{"compound": "gaseous GaMe(iPr)", "system": "name: isopropyl(methyl)gallium", "method": "G0W0@ωB97X-D3(BJ)//ωB97X-D3(BJ)", "remark": "not checked against measurements", "electron binding energy of occupied level 7, numbered downward from the highest with degenerate levels taken together [eV]": 13.7, "electron binding energy of occupied level 8, numbered downward from the highest with degenerate levels taken together [eV]": 14.0, "electron binding energy of occupied level 9, numbered downward from the highest with degenerate levels taken together [eV]": 15.1, "electron binding energy of occupied level 10, numbered downward from the highest with degenerate levels taken together [eV]": 15.5, "electron binding energy of occupied level 11, numbered downward from the highest with degenerate levels taken together [eV]": 18.9, "electron binding energy of occupied level 12, numbered downward from the highest with degenerate levels taken together [eV]": 21.7}
{"compound": "gaseous TeOF", "system": "name: fluorooxotellurium", "method": "G0W0@ωB97X-D3(BJ)//ωB97X-D3(BJ)", "remark": "not checked against measurements", "electron binding energy of occupied level 7, numbered downward from the highest with degenerate levels taken together [eV]": 15.4, "electron binding energy of occupied level 8, numbered downward from the highest with degenerate levels taken together [eV]": 15.7, "electron binding energy of occupied level 9, numbered downward from the highest with degenerate levels taken together [eV]": 15.8, "electron binding energy of occupied level 10, numbered downward from the highest with degenerate levels taken together [eV]": 19.9, "electron binding energy of occupied level 11, numbered downward from the highest with degenerate levels taken together [eV]": 20.8, "electron binding energy of occupied level 12, numbered downward from the highest with degenerate levels taken together [eV]": 28.9}
{"compound": "gaseous Si(OH)2(OMe)2", "system": "name: dihydroxydimethoxysilane", "method": "G0W0@ωB97X-D3(BJ)//ωB97X-D3(BJ)", "electron binding energy of occupied level 7, numbered downward from the highest with degenerate levels taken together [eV]": 15.7, "electron binding energy of occupied level 8, numbered downward from the highest with degenerate levels taken together [eV]": 16.6, "electron binding energy of occupied level 9, numbered downward from the highest with degenerate levels taken together [eV]": 17.2, "electron binding energy of occupied level 10, numbered downward from the highest with degenerate levels taken together [eV]": 18.0, "electron binding energy of occupied level 11, numbered downward from the highest with degenerate levels taken together [eV]": 19.3}
{"compound": "gaseous NbCl5(py)", "system": "name: pentachloro(pyridine)niobium", "method": "G0W0@ωB97X-D3(BJ)//ωB97X-D3(BJ)", "remark": "not checked against measurements", "electron binding energy of occupied level 7, numbered downward from the highest with degenerate levels taken together [eV]": 11.5, "electron binding energy of occupied level 8, numbered downward from the highest with degenerate levels taken together [eV]": 12.3, "electron binding energy of occupied level 9, numbered downward from the highest with degenerate levels taken together [eV]": 12.4, "electron binding energy of occupied level 10, numbered downward from the highest with degenerate levels taken together [eV]": 12.9, "electron binding energy of occupied level 11, numbered downward from the highest with degenerate levels taken together [eV]": 13.2, "electron binding energy of occupied level 12, numbered downward from the highest with degenerate levels taken together [eV]": 13.7}
{"compound": "gaseous AsHI", "system": "name: hydridoiodoarsenic", "method": "G0W0@ωB97X-D3(BJ)//ωB97X-D3(BJ)", "remark": "not checked against measurements", "electron binding energy of occupied level 7, numbered downward from the highest with degenerate levels taken together [eV]": 12.8, "electron binding energy of occupied level 8, numbered downward from the highest with degenerate levels taken together [eV]": 18.6, "electron binding energy of occupied level 9, numbered downward from the highest with degenerate levels taken together [eV]": 19.3, "electron binding energy of occupied level 10, numbered downward from the highest with degenerate levels taken together [eV]": 22.1}
{"compound": "gaseous RhCp(CO)(N2)", "system": "name: carbonyl(cyclopentadienyl)(dinitrogen)rhodium", "method": "G0W0@ωB97X-D3(BJ)//ωB97X-D3(BJ)", "remark": "not checked against measurements", "electron binding energy of occupied level 7, numbered downward from the highest with degenerate levels taken together [eV]": 13.4, "electron binding energy of occupied level 8, numbered downward from the highest with degenerate levels taken together [eV]": 13.7, "electron binding energy of occupied level 9, numbered downward from the highest with degenerate levels taken together [eV]": 14.4, "electron binding energy of occupied level 10, numbered downward from the highest with degenerate levels taken together [eV]": 15.3, "electron binding energy of occupied level 11, numbered downward from the highest with degenerate levels taken together [eV]": 15.8, "electron binding energy of occupied level 12, numbered downward from the highest with degenerate levels taken together [eV]": 16.4}
{"compound": "gaseous Ir(hfac)", "system": "name: (hexafluoroacetylacetonato)iridium", "method": "G0W0@ωB97X-D3(BJ)//ωB97X-D3(BJ)", "remark": "not checked against measurements", "electron binding energy of occupied level 7, numbered downward from the highest with degenerate levels taken together [eV]": 13.2, "electron binding energy of occupied level 8, numbered downward from the highest with degenerate levels taken together [eV]": 15.1, "electron binding energy of occupied level 9, numbered downward from the highest with degenerate levels taken together [eV]": 15.5, "electron binding energy of occupied level 10, numbered downward from the highest with degenerate levels taken together [eV]": 15.9, "electron binding energy of occupied level 11, numbered downward from the highest with degenerate levels taken together [eV]": 16.1, "electron binding energy of occupied level 12, numbered downward from the highest with degenerate levels taken together [eV]": 16.3}
{"compound": "gaseous WF5(NEtMe)", "system": "name: (ethylmethylamido)pentafluorotungsten", "method": "G0W0@ωB97X-D3(BJ)//ωB97X-D3(BJ)", "remark": "not checked against measurements", "electron binding energy of occupied level 7, numbered downward from the highest with degenerate levels taken together [eV]": 14.7, "electron binding energy of occupied level 8, numbered downward from the highest with degenerate levels taken together [eV]": 14.8, "electron binding energy of occupied level 9, numbered downward from the highest with degenerate levels taken together [eV]": 15.0, "electron binding energy of occupied level 10, numbered downward from the highest with degenerate levels taken together [eV]": 15.1, "electron binding energy of occupied level 11, numbered downward from the highest with degenerate levels taken together [eV]": 15.4, "electron binding energy of occupied level 12, numbered downward from the highest with degenerate levels taken together [eV]": 15.6}
{"compound": "gaseous Ta(SiH3)Cl4", "system": "name: tetrachloro(silyl)tantalum", "method": "G0W0@ωB97X-D3(BJ)//ωB97X-D3(BJ)", "remark": "not checked against measurements", "electron binding energy of occupied level 7, numbered downward from the highest with degenerate levels taken together [eV]": 13.1, "electron binding energy of occupied level 8, numbered downward from the highest with degenerate levels taken together [eV]": 13.8, "electron binding energy of occupied level 9, numbered downward from the highest with degenerate levels taken together [eV]": 13.8, "electron binding energy of occupied level 10, numbered downward from the highest with degenerate levels taken together [eV]": 14.3, "electron binding energy of occupied level 11, numbered downward from the highest with degenerate levels taken together [eV]": 14.8, "electron binding energy of occupied level 12, numbered downward from the highest with degenerate levels taken together [eV]": 18.0}
{"compound": "gaseous Sb(NH2)2", "system": "name: diamidoantimony", "method": "G0W0@ωB97X-D3(BJ)//ωB97X-D3(BJ)", "remark": "not checked against measurements", "electron binding energy of occupied level 7, numbered downward from the highest with degenerate levels taken together [eV]": 11.7, "electron binding energy of occupied level 8, numbered downward from the highest with degenerate levels taken together [eV]": 13.0, "electron binding energy of occupied level 9, numbered downward from the highest with degenerate levels taken together [eV]": 16.2, "electron binding energy of occupied level 10, numbered downward from the highest with degenerate levels taken together [eV]": 16.5, "electron binding energy of occupied level 11, numbered downward from the highest with degenerate levels taken together [eV]": 17.2, "electron binding energy of occupied level 12, numbered downward from the highest with degenerate levels taken together [eV]": 17.8}
{"compound": "gaseous La(NHMe)3", "system": "name: tris(methylamido)lanthanum", "method": "G0W0@ωB97X-D3(BJ)//ωB97X-D3(BJ)", "remark": "not checked against measurements", "electron binding energy of occupied level 7, numbered downward from the highest with degenerate levels taken together [eV]": 14.3, "electron binding energy of occupied level 8, numbered downward from the highest with degenerate levels taken together [eV]": 15.2, "electron binding energy of occupied level 9, numbered downward from the highest with degenerate levels taken together [eV]": 20.6, "electron binding energy of occupied level 10, numbered downward from the highest with degenerate levels taken together [eV]": 23.9, "electron binding energy of occupied level 11, numbered downward from the highest with degenerate levels taken together [eV]": 24.6, "electron binding energy of occupied level 12, numbered downward from the highest with degenerate levels taken together [eV]": 25.7}
{"compound": "gaseous N2F4", "system": "name: tetrafluorohydrazine", "method": "G0W0@ωB97X-D3(BJ)//ωB97X-D3(BJ)", "electron binding energy of occupied level 7, numbered downward from the highest with degenerate levels taken together [eV]": 19.3}
{"compound": "gaseous TiOBr2", "system": "name: dibromooxotitanium", "method": "G0W0@ωB97X-D3(BJ)//ωB97X-D3(BJ)", "remark": "not checked against measurements", "electron binding energy of occupied level 7, numbered downward from the highest with degenerate levels taken together [eV]": 13.6, "electron binding energy of occupied level 8, numbered downward from the highest with degenerate levels taken together [eV]": 24.0, "electron binding energy of occupied level 9, numbered downward from the highest with degenerate levels taken together [eV]": 28.2}